β-Si3N4, (C(N) + Ge(Si)) complex, charge 0, spin 1/2, on the N site with 3 Si at a mean 1.73 Å, about Cs symmetry, nucleus: N with 3 Si at 1.73 Å, 2.88 Å from the atom with the most spin, mean of 2 alike | DD-PBE0 on HSE06 geometries | isotropic ¹⁴N hyperfine coupling a 2.33 MHz | axial ¹⁴N hyperfine coupling b (A∥ = a + 2b) 0.83 MHz | quadrupole coupling eQVzz/h of ¹⁴N -2.28 MHz | net spin on the atom (in its Voronoi cell) 0.012 electrons